Within r²SCAN, rhombohedral strontium telluride Sr4Te3 (R-3m, #166) (at 0.5 GPa) is found to have a volume of 40.7 Å³/atom.